First-principles data

orthorhombic NaClO4 (Cmcm) | PBE0 | magnetic moment per atom: 0.00 μB per atom
trigonal SiAsH (P3m1) | DFT-r2SCAN | magnetic moment per atom: 0.00 μB per atom
cubic Mn₃CoC (Pm3̄m) | DFT-r2SCAN | magnetic moment per atom: 2.24 μB per atom
monoclinic NiMnO₂(OH)₂ (C2/m) | r2SCAN+rVV10 | magnetic moment per atom: 0.00 μB per atom
PbFe2O4 (P1) | r2SCAN+U | magnetic moment per atom: 0.00 μB per atom
K2CoMn2S4 (C222) | DFT-PBE | magnetic moment per atom: 0.00 μB per atom
GaAsO3 (Pnma) | r2SCAN+rVV10 | magnetic moment per atom: 0.00 μB per atom
Si2H(OH) (Cm) | DFT-PBE | magnetic moment per atom: 0.00 μB per atom
tetragonal Cs₂Hg₃F₆ (I4/mmm) | DFT-r2SCAN | magnetic moment per atom: 0.00 μB per atom
Hf4Mn5Fe3 (Amm2) | DFT-r2SCAN (remark: the magnetic order is undecided) | magnetic moment per atom: 0.94 μB per atom
HgC4F6 (P-1) | r2SCAN+D4 | magnetic moment per atom: 0.00 μB per atom
rhombohedral CoSc₇I₁₂ (R3̄) | r2SCAN+U+rVV10 | magnetic moment per atom: 0.00 μB per atom
tetragonal K₄Cu₃MnF₁₂ (P4₂/mmc) | DFT-r2SCAN (remark: the magnetic order is undecided) | magnetic moment per atom: 0.15 μB per atom
triclinic LiCr₂F₆ (P1) | DFT-r2SCAN | magnetic moment per atom: 0.78 μB per atom
chalcopyrite CuGaSe2 (I-42d) | DFT-PBEsol | magnetic moment per atom: 0.00 μB per atom
hexagonal NiRu₃Rh₂ (P6̄2m) | DFT-PBEsol | magnetic moment per atom: 0.00 μB per atom